DFT results

C on Si's site near the interface of nitrided SiO2 on the polar faces of 4H-SiC, 0.7 Å into the 4H-SiC from interface 1, the Si face, (0001), of 4H-SiC against nitrided SiO2, at a site bonded to 3 C + 1 N by r2SCAN meta-GGA (remark: one site in one model; shallow levels aren't counted) -> stable charge with the Fermi level at the VBM of 4H-SiC 1 e, stable charge with the Fermi level at the CBM of 4H-SiC -1 e